6-layer MoS$_{2}$ in AbA BcB CaC BcB CaC AbA stacking (sites lettered from the bottom, anions in capitals) was studied in r2SCAN+rVV10, where its vdW gap d$_{vdW}$ between layers 1 and 2 from the bottom (atomic plane to atomic plane) equals 3.103 angstrom, its vdW gap d$_{vdW}$ between layers 2 and 3 from the bottom (atomic plane to atomic plane) equals 3.094 angstrom, its vdW gap d$_{vdW}$ between layers 3 and 4 from the bottom (atomic plane to atomic plane) equals 3.093 angstrom, its vdW gap d$_{vdW}$ between layers 4 and 5 from the bottom (atomic plane to atomic plane) equals 3.095 angstrom and its vdW gap d$_{vdW}$ between layers 5 and 6 from the bottom (atomic plane to atomic plane) equals 3.104 angstrom. Within optB86b-vdW, a 6-layer stack of BN in Ab Bc Ab Bc Ca Bc stacking (sites lettered from the bottom, anions in capitals) (remark: not checked against measurements) is found to have a vdW gap d$_{vdW}$ between layers 1 and 2 from the bottom (atomic plane to atomic plane) of 3.258 angstrom, a vdW gap d$_{vdW}$ between layers 2 and 3 from the bottom (atomic plane to atomic plane) of 3.246 angstrom, a vdW gap d$_{vdW}$ between layers 3 and 4 from the bottom (atomic plane to atomic plane) of 3.246 angstrom, a vdW gap d$_{vdW}$ between layers 4 and 5 from the bottom (atomic plane to atomic plane) of 3.249 angstrom and a vdW gap d$_{vdW}$ between layers 5 and 6 from the bottom (atomic plane to atomic plane) of 3.258 angstrom.